{"formula": "amorphous multicomponent oxide with In, Ga and Zn cations in a mole ratio of 4:1:1", "case": "Zn atom (neighbours O at 1.93, 1.95, 2.18 and 2.19 Å; H at 1.90 Å; nearest metal In at 2.76 Å; 1.9 Å from the defect) at an O vacancy holding two H (charge +2; as one H on metal and a hydroxyl; the missing O was bonded to 3 In and 1 Zn; nearest metals Zn at 1.9 Å, In at 2.1 Å, In at 2.2 Å, In at 2.4 Å and In at 3.6 Å)", "xc": "r2SCAN", "remark": "not checked against measurements; a learned potential made the glass; without the cell's charged background, about 0.2 eV higher per unit of positive charge; with the core hole its sign may differ", "Zn 1s XPS binding energy shift (initial-state approximation) referenced to the mean of all Zn sites in the defect-free film [eV]": 0.91, "initial-state zinc 1s core-electron binding energy minus that of the same atom without the defect [eV]": 0.39}